α-cristobalite SiO2(101) with 4.9 single silanols per nm², surface O atom (bonded to H and Si, and to Sn of the adsorbate; donating an H bond to O; 0.1 Å below the adsorbate-free surface's top heavy atom) beside the adsorbed product of the step Sn-O-H* + Hf(NMe2)4 → Sn-O-Hf(NMe2)3* + HNMe2 (earlier: SnCl4 binds at O-H and loses Cl as HCl, then H2O replaces the grafted group's Cl with OH, releasing HCl (three times)), coverage 0.61 per nm²; r²SCAN on r²SCAN+rVV10 geometries (remark: the product may have lower forms); net Bader charge of the oxygen atom in the ground state -1.46 e; net Bader charge of the core-ionized oxygen atom, core-hole charge included -0.90 e